First-principles data

r2SCAN predicts that rutile zinc(II) fluoride (remark: the highest of several in any direction) has a wavenumber of the LO mode at the zone centre of 513 cm-1.